hcp Ru(0001) / D023 Al3Zr(114) junction, layers listed bottom to top, 28:3 commensurate supercell, up to 1.1% strain, close-packed directions misaligned by 13° between successive crystals | DFT (r2SCAN) (remark: an idealized interface) | net sheet charge density of the lower Ru (Bader partitioning) -8.9 e/nm² | net areal Bader charge of the upper Al3Zr layer 8.9 e/nm²